DFT results

Ta2N (P-31m), hydrogen in an interstitial position (H_i), a further low-energy site, H surrounded by 6 Ta and 2 N, offset 2.14 Å from the closest undisplaced Ta position by DFT (r2SCAN) (remark: not checked against measurements) => relative energy (above r2SCAN's most stable site, which has H next to 6 Ta and 2 N; without zero-point energy) 0.05 eV